Computed values

Formula	Space group	Case	Theory	Remark	Result
low-density a-InGaZnO4 (ρ = 5.53 g/cm³)	-	O atom (bonded to 2 In and 1 Zn at 1.86 to 2.15 Å), defect-free, melt-quenched sample 5	LAK on r2SCAN geometries	such values missed their lab check; a learned potential made the glass	oxygen-17 quadrupolar coupling C_Q 4.46 MHz
SiH3I adsorbed on Si-terminated C54-TiSi2(111)	-	-	r2SCAN+rVV10//rev-vdW-DF2	the same calculation in rev-vdW-DF2 missed its lab check on binding energies; a pose with a barely broken bond is lower; some starts fell apart, so it may be short-lived	Gibbs adsorption energy within the harmonic approximation at 200 °C and 10 Pa 0.78 eV; Gibbs adsorption energy within the harmonic approximation at 300 °C and 10 Pa 1.00 eV; Gibbs adsorption energy within the harmonic approximation at 400 °C and 10 Pa 1.22 eV
the aqueous cleavage of the Si-Si bond of Si(AsH2)(SiH3)(OH)-SiH3 (a cluster model of silicon with arsenic) by F⁻	-	3 further explicit waters, etchant at 1 mol/L, associative path	ωB97M-V/C-PCM//B3LYP-D4	this method missed its lab check; the change with temperature is unreliable	decadic logarithm of the Eyring–Polanyi rate per bond in s⁻¹ at 80 °C with etchant at 1 mol dm⁻³ 2.8
Mo(NH3)F/β-Mo2N(001) (mixed Mo/N termination)	-	-	RPBE//rev-vdW-DF2	the same calculation in rev-vdW-DF2 missed its lab check	formation energy taking Mo(s), HF(g), NH3(g) and H2(g) as the reference states -0.23 eV
CH3* on Mo(111)	-	-	rev-vdW-DF2	-	ΔZPE of adsorption 0.1 eV; net Bader charge of the adsorbate -0.53 e; work function change upon adsorption at one adsorbate per 1.2 nm² -0.15 eV; highest-frequency harmonic mode of the adsorbate 2949 cm-1
the aqueous cleavage of the Si-O bond of Si(OSiH3)2(NH2)-OSiH3 (a cluster model of silicon oxynitride) by HF	-	3 further explicit waters, etchant at 1 mol/L, associative path	ωB97M-V/C-PCM//B3LYP-D4	this method missed its lab check; the change with temperature is unreliable; probably overstates the barrier, as another protonated group would leave first	decadic logarithm of the Eyring–Polanyi rate per bond in s⁻¹ at 80 °C with etchant at 1 mol dm⁻³ 6.0
interstitial Pb in amorphous SiO2	-	mean of per-cell minimum-energy sites	r2SCAN+rVV10 on r2SCAN geometries	not checked against measurements; a learned potential made the glass	(2+/+) CTL above the VBM 2.62 eV; (+/0) CTL above the VBM 4.03 eV
β-Si3N4	P6_3/m	Re incorporated on the Si sublattice (Re_Si)	HSE06	spin-orbit coupling matters here, and is left out; less sure for a partly filled d or f shell; the host's gap may be too narrow	(−/3−) CTL above the VBM 4.56 eV; (−/3−) CTL below the CBM 1.21 eV; (3−/4−) CTL above the VBM 4.74 eV; (3−/4−) CTL below the CBM 1.03 eV